When Os2LaSi2(1 0 0) surface (I4/mmm, tetragonal) (6.3 Å thick layer) is calculated with DFT-PBEsol, the surface energy σ is 2.38 J/m².
We ran PET-OMat-S (machine-learned potential) on fluorite-type CoSi2(1 1 1) surface (Fm-3m, cubic) (6.1 Å thick layer) and found that its surface energy σ is 1.28 J/m².
We ran BLYP+D3(BJ) on rocksalt BaS(1 1 0) surface (11.4 Å thick layer) (remark: doubtful: it includes the strain energy of another functional's geometry) and found that its surface energy σ is 1.06 J/m².
When zincblende BN(1 1 0) surface (6.4 Å thick layer) is calculated with PET-MAD-S 1.6 (machine-learned potential), the surface energy σ is 2.93 J/m².
We ran PET-OMat-S (machine-learned potential) on SiC(1 0 0) surface (Ama2, orthorhombic) (5.7 Å thick layer) and found that its surface energy σ is -0.24 J/m². As measured, SiC (hexagonal, P63mc) has a mean surface energy of 3 J/m².
We ran SevenNet-l3i5 (machine-learned potential) on Ti2LaKO6(1 0 0) surface (I-42m, tetragonal) (5.5 Å thick layer) and found that its surface energy σ is 0.59 J/m².
When MnP-type PdSi(0 0 1) surface (Pnma, orthorhombic) (12.2 Å thick layer) is calculated with MACE-MPA-0 (machine-learned potential), the surface energy σ is 1.47 J/m².
When ordered Zr0.5Ti0.5C(0 1 0) surface (Pmmn, orthorhombic) (4.5 Å thick layer) is calculated with DFT (r2SCAN) (remark: doubtful: it includes the strain energy of another functional's geometry), the surface energy σ is 1.68 J/m².